wurtzite AlN in P63mc, Hf on Al's site next to a vacancy of Al, charge +1, spin 3/2, about Cs symmetry, nucleus: Hf with 4 N at 1.96 to 2.07 Å, part of the defect, 4.47 Å from the atom with the most spin | DFT-HSE06 (remark: the ground state is unsure) | spin density integrated over the atom's Voronoi cell: -0.006 electrons | Nd↑ − Nd↓ in the atom's PAW sphere: -0.005 electrons
m-ZrO₂, Si-Si pair (Si_Zr–Si_Zr), charge -1, spin 1/2, about C1 symmetry, nucleus: Zr with 7 O at 2.03 to 2.31 Å, 5.79 Å from the atom with the most spin | DD-PBE0 on HSE06 geometries (remark: this charge is never the stable one) | spin density integrated over the atom's Voronoi cell: 0.012 electrons
monoclinic HfO₂ in P2₁/c, Y-Zr pair (Y_Hf–Zr_Hf), charge +1, spin 1, about C1 symmetry, nucleus: Hf with 7 O at 2.08 to 2.15 Å, 2.15 Å from the atom with the most spin | PBEsol on HSE06 geometries | spin density integrated over the atom's Voronoi cell: -0.020 electrons
cubic Y₂O₃, Hf-H pair (Hf_Y–Hᵢ), charge -1, spin 1/2, on the Y site with 6 O at a mean 2.28 Å, about C1 symmetry, nucleus: Y with 6 O at 2.25 to 2.38 Å, 3.8 Å from the atom with the most spin | PBEsol on HSE06 geometries | spin density integrated over the atom's Voronoi cell: 0.146 electrons
alpha-Al2O3 in R-3c, Mg on Al's site next to Zn on Al's site, charge 0, spin 1, about C1 symmetry, nucleus: O with 3 Al at 1.86 to 1.95 Å and 1 Zn at 2.07 Å, 2.55 Å from the atom with the most spin | r²SCAN on HSE06 geometries | spin density integrated over the atom's Voronoi cell: 0.171 electrons
4H-SiC in P6₃mc, Ga-F pair (Ga_Si–Fᵢ), 4H polytype, charge -1, spin 1/2, on the hexagonal site of Si, about C1 symmetry, nucleus: Si with 1 F at 1.79 Å and 4 C at 1.89 to 1.94 Å, 1.89 Å from the atom with the most spin | PBEsol on HSE06 geometries (remark: this charge is never the stable one) | spin density integrated over the atom's Voronoi cell: -0.003 electrons
zinc-blende SiGe in F-43m, Cr on Si's site, an ordered alloy, charge 0, spin 1, about Td symmetry, nucleus: Ge with 4 Si at 2.40 Å, 6.05 Å from the atom with the most spin, mean of 12 alike | DD-PBE0 on HSE06 geometries (remark: may be spin-contaminated) | spin density integrated over the atom's Voronoi cell: -0.014 electrons
zinc-blende GaP in F-43m, Cu on Ga's site, charge 0, spin 1, about C3v symmetry, nucleus: Ga with 4 P at 2.34 to 2.37 Å, 3.9 Å from the atom with the most spin, mean of 3 alike | DFT-HSE06 (remark: sensitive to the k-mesh) | spin density integrated over the atom's Voronoi cell: -0.001 electrons | s-orbital spin population in the atom's PAW sphere: -0.003 electrons | PAW-sphere p spin population of the atom: -0.005 electrons | Nd↑ − Nd↓ in the atom's PAW sphere: 0.006 electrons
GaAs, O-S pair (O_As–S_As), charge +1, spin 1/2, about Cs symmetry, nucleus: Ga with 2 As at 2.48 Å and 1 S at 2.50 Å, with the most spin | DD-PBE0 on HSE06 geometries (remark: this charge is never the stable one) | spin density integrated over the atom's Voronoi cell: 0.386 electrons
HfZrO₄ in Pc, W-vacancy pair (W_Hf–V_Hf), polar orthorhombic phase, Hf and Zr in alternate (001) planes, charge -1, spin 1/2, about C1 symmetry, nucleus: Hf with 7 O at 2.02 to 2.29 Å, 3.26 Å from the atom with the most spin | PBEsol on HSE06 geometries (remark: this charge is never the stable one) | spin density integrated over the atom's Voronoi cell: -0.002 electrons
rutile SnO₂ in P4₂/mnm, Ca-for-Sn substitution, charge 0, spin 1, about C2v symmetry, nucleus: Sn with 6 O at 2.04 to 2.07 Å, 4.73 Å from the atom with the most spin, mean of 4 alike | DD-PBE0 on HSE06 geometries | spin density integrated over the atom's Voronoi cell: 0.000 electrons
hexagonal La2O3 in P-3m1, Hf on La's site next to a vacancy of La, charge +1, spin 1/2, about C1 symmetry, nucleus: La with 7 O at 2.27 to 2.82 Å, 2.63 Å from the atom with the most spin | DD-PBE0 on HSE06 geometries (remark: a lower, rearranged state exists) | spin density integrated over the atom's Voronoi cell: -0.004 electrons
InP, Si-H pair (Si_In–Hᵢ), charge +1, spin 1/2, about C3v symmetry, nucleus: In with 4 P at 2.55 to 2.56 Å, 6.23 Å from the atom with the most spin, mean of 3 alike | PBEsol on HSE06 geometries (remark: this charge is never the stable one) | spin density integrated over the atom's Voronoi cell: 0.005 electrons
diamond-cubic Ge in Fd-3m, Au on Ge's site, at the measured lattice, charge 0, spin 1/2, about Cs symmetry, nucleus: Ge with 4 Ge at 2.43 to 2.46 Å, 4.73 Å from the atom with the most spin, mean of 2 alike | DD-PBE0 on HSE06 geometries (remark: sensitive to the k-mesh) | spin density integrated over the atom's Voronoi cell: 0.016 electrons
diamond cubic Si in Fd-3m, Au on Si's site next to Sn on Si's site, charge 0, spin 1/2, about Cs symmetry, nucleus: Si with 4 Si at 2.35 to 2.37 Å, 2.36 Å from the atom with the most spin, mean of 2 alike | PBEsol on HSE06 geometries | spin density integrated over the atom's Voronoi cell: 0.036 electrons
alpha-quartz SiO₂, Ir-for-Si substitution, charge -1, spin 1, about C2 symmetry, nucleus: Si with 4 O at 1.60 to 1.63 Å, 3.03 Å from the atom with the most spin, mean of 2 alike | PBEsol on HSE06 geometries | spin density integrated over the atom's Voronoi cell: 0.005 electrons
C in Fd-3m, Si on C's site next to interstitial C, charge +1, spin 1/2, about Cs symmetry, nucleus: Si with 4 C at 1.74 to 1.78 Å, part of the defect, 2.33 Å from the atom with the most spin | PBEsol on HSE06 geometries | spin density integrated over the atom's Voronoi cell: 0.036 electrons
anatase (TiO₂), Mn-for-Ti substitution, charge -1, spin 2, about D2d symmetry, nucleus: Mn with 6 O at 1.90 to 2.02 Å, part of the defect and with the most spin | r²SCAN on HSE06 geometries | spin density integrated over the atom's Voronoi cell: 3.625 electrons
β-Si3N4 in P63/m, Hf on Si's site next to Mg on Si's site, charge -1, spin 1/2, about Cs symmetry, nucleus: Si with 4 N at 1.64 to 1.77 Å, 3.43 Å from the atom with the most spin, mean of 2 alike | r²SCAN on HSE06 geometries | spin density integrated over the atom's Voronoi cell: 0.001 electrons